First-principles data

* SrCaNb2N2O4 (I4mm): SevenNet-l3i5 (machine-learned potential) (remark: doubtful: the cell and its end members may not have kept one structure) mixing energy relative to SrNbNO$_{2}$ and CaNbNO$_{2}$ in the P4mm structure 2.427 meV per atom